Computed values

ZrNi2Ag3 [P6/mmm] / PET-OMat-S (machine-learned potential) (remark: without LO-TO splitting) / top zone-centre optical mode 314 cm-1
In2GaSe3 [C2/m] / HSE06+D3(BJ) / electron effective mass m* 0.19 m0
InGaAlN3 [P3m1], -3% biaxial strain in the (11-20) plane / HSE06 / calculated minimum vertical band gap 2.072 eV
Ca2IrAgC [P4/mmm] / SOGGA / formation enthalpy -0.18 eV atom⁻¹